Simulation summary

Task: estimate the DFT-r2SCAN result for Sc substituting for Ti (site 1 of 2) in Ti3V2CrC6 (C2/m) (1 in 6) (remark: doubtful: it includes the strain energy of another functional's geometry).
Answer: substitution energy 0.4 eV

Q: What does DFT-r2SCAN give for Hf substituting for Zr in cubic LiZrPdAl (F$\bar{4}$3m) (1 in 8)?
A: The substitution energy is 0.2 eV.

Task: estimate the PET-OMat-S+D3(BJ) (machine-learned potential) result for Ge substituting for Al in monoclinic AlSBr (C2/m) (1 in 12).
Answer: substitution energy 2.8 eV

Q: What does rVV10 give for Bi substituting for Sn in Hf2ZrSnSe8 (P3m1) (1 in 4)?
A: The substitution energy is 0.9 eV.

Task: estimate the MACE-MPA-0 (machine-learned potential) result for Pb substituting for Ga in cubic ZrNi$_{4}$Ga (F$\bar{4}$3m) (1 in 4).
Answer: substitution energy 1.4 eV

Q: What does DFT-HSE06 give for Pt substituting for Mn in Ca2MnSbO6 (P21/m) (1 in 4) (remark: not the ground state)?
A: The substitution energy is 4.5 eV.

Task: estimate the vdW-DF result for a Ru dopant on a Fe site (Ru_Fe) in Fe₂PtNiN (P4/mmm) (1 in 12) (remark: doubtful: it includes the strain energy of another functional's geometry).
Answer: substitution energy 1.2 eV

Q: What does DFT-r2SCAN give for Cl substituting for Se in HfGeSe (P4/nmm) (1 in 16) (remark: doubtful)?
A: The substitution energy is 0.5 eV.

Q: What does DFT-HSE06 give for Ni substituting for Ag (site 2 of 2) in Ba2Ag2Se3 (P-1) (1 in 8)?
A: The substitution energy is 0.1 eV.

Q: What does PBEsol+D3(BJ) give for Sn substituting for Mg in antifluorite Mg$_{2}$Ge (Fm$\bar{3}$m) (1 in 32)?
A: The substitution energy is 1.2 eV.

Task: estimate the DFT-r2SCAN result for Cu substituting for Ni in YbNi4Cd (F-43m) (1 in 16) (remark: doubtful: it includes the strain energy of another functional's geometry).
Answer: substitution energy -0.1 eV

Q: What does DFT-HSE06 give for Zr substituting for Y in trigonal YScPt (P31m) (1 in 9)?
A: The substitution energy is 0.5 eV.